Calculated properties

With r2SCAN, we obtain for a (1 1 1)-oriented CsCl-type GdCd surface (Cd termination above Gd and, on the other side, Gd termination above Cd) a mean specific surface energy of 1.11 J m-2 and a mean tensile surface stress τ (in-plane average) of 0.7 N/m.
Calculations on a (11-21)-oriented Y3NiPt2Zn3 surface in P-62m, #189 (2 Pt termination above 2 Y and, on the other side, Zn termination above Ni) with r2SCAN yield a mean specific surface energy of 1.24 J m-2 and a mean tensile surface stress τ (in-plane average) of 0.9 N/m.
With r2SCAN, we obtain for a (10-10)-oriented kappa-phase Zr9Mo4B surface (a half-occupied layer of Zr termination above 2 Zr and 2 Zr and, on the other side, a half-occupied layer of Zr termination above B) a mean specific surface energy of 2.01 J m-2 and a mean tensile surface stress τ (in-plane average) of 1.5 N/m.
Calculations on a (11-20)-oriented Zr6PdBi2 surface in P-62m, #189 (Zr termination above 2 Zr and, on the other side, 2 Zr termination above PdBi2) with r2SCAN yield a mean specific surface energy of 1.46 J m-2 and a mean tensile surface stress τ (in-plane average) of 0.5 N/m.
With r2SCAN, we obtain for a (0001)-oriented MnFeGe surface in P-3m1, #164 (Ge termination above Fe and, on the other side, Mn termination above Ge) a mean specific surface energy of 1.20 J m-2 and a mean tensile surface stress τ (in-plane average) of 1.2 N/m.
Calculations on the (105) surface of Nd4Ni3O8 in I4/mmm (ending in O over NiO and Nd and, on the other side, ending in O over Nd) with r2SCAN+U yield a mean specific surface energy of 1.19 J m-2, a position of filled surface states above the valence band edge of 0.57 eV and a mean tensile surface stress τ (in-plane average) of 1.9 N/m.
Calculations on the (100) surface of L12 YPt3 in Pm-3m (ending in YPt over 2 Pt and, on the other side, ending in 2 Pt over YPt) with r2SCAN yield a mean specific surface energy of 1.94 J m-2 and a mean tensile surface stress τ (in-plane average) of 2.1 N/m.
Calculations on a (02-21)-oriented Sr4HfO6 surface in R-3c, #167 (O termination above Sr2O (out of Sr2O2) and O and, on the other side, O (out of Sr2O2) termination above O and Sr) with r2SCAN yield a mean specific surface energy of 1.10 J m-2, a position of filled surface states above the valence band edge of 0.57 eV, an unoccupied surface-state position below the conduction band edge of 1.23 eV and a mean tensile surface stress τ (in-plane average) of 0.8 N/m.
With r2SCAN, we obtain for the (001) surface of Zr23S32 in P1 (ending in Zr3S4 over 3 Zr and, on the other side, ending in Zr3S4 over Zr2S4) a mean specific surface energy of 0.53 J m-2 and a mean tensile surface stress τ (in-plane average) of 2.3 N/m.
Calculations on a (10-11)-oriented Y2Fe17C3 surface in R-3m, #166 (Fe termination above Fe and Fe4C and, on the other side, 2 Fe termination above YFe2) with r2SCAN yield a mean specific surface energy of 2.34 J m-2 and a mean tensile surface stress τ (in-plane average) of 1.1 N/m.
With r2SCAN+rVV10, we obtain for the (110) surface of CsSH in I4/m (ending in H over Cs2S2) a mean specific surface energy of 0.25 J m-2, a position of filled surface states above the valence band edge of 0.25 eV and a mean tensile surface stress τ (in-plane average) of 0.2 N/m.
With r2SCAN, we obtain for the (10-11) surface of SrPd3Al2 in P6/mmm (ending in half a plane of Al over Pd and, on the other side, ending in half a plane of Al over SrPd2) a mean specific surface energy of 1.39 J m-2 and a mean tensile surface stress τ (in-plane average) of 0.6 N/m.